Calculated properties

SevenNet-l3i5 (machine-learned potential) gives a (100) slab of tetragonal NbPd4 in I4/m (12.5 Å thick film) a surface energy of 1.86 J/m².

r2SCAN gives a neutral Ru vacancy (next to 6 Hf and 2 Nb) in Hf5NbRu6 in Immm (24-atom cell) a density of states within about 0.4 eV of the Fermi level of 0.309 states/eV per atom.

HSE06 gives tetragonal Mg2SnSiN4 in I-42m a formation energy of -0.73 eV per atom.

PBEsol+D3 gives a (001) slab of monoclinic Ca2LaSbO6 in P21/c (8.2 Å thick film) (remark: doubtful: the cells may differ in a second way, such as a distortion that only some of them made, so their differences needn't come from the stated change) an ionization energy of 4.38 eV.

PBEsol gives Zn at the Ag position (Zn_Ag) (site 2 of 2) in tetragonal Mg4Ag3Ga in P4/mmm (on 1 of 12 sublattice sites) (remark: doubtful) a density of states within about 0.4 eV of the Fermi level of 0.327 states/eV per atom.

LDA predicts that La at the Y position (La_Y) in tetragonal YCu2BiO2Se2 in P4mm (on 1 of 4 sublattice sites) (remark: doubtful: it includes the strain energy of another functional's geometry) has a substitution energy of 0.15 eV.

HSE06 predicts that Au at the Cu position (Au_Cu) in 3R-ScCuO2 (Au doping level: 12.5%) has a lattice constant a of 3.225 Å, a lattice constant c of 17.20 Å, a mean distance from the doped site to its 2 nearest neighbours of 1.976 Å and a change in volume per atom of 1.024 %.

TASK predicts that orthorhombic CsBiNb2O7 in Pmc21 has a calculated widest gap near the Fermi level of 3.498 eV and a calculated gap between filled and empty levels of 3.498 eV.